Computed values

Crystal; Symmetry; Case; Functional; E_strain [meV/atom]; Average in-plane normal stress (+ tensile, − compressive) [GPa]
NaAgGa2Te4; I-4; -2.25% biaxial strain in the (001) plane; PET-OMat-S (machine-learned potential); 3.469; -0.751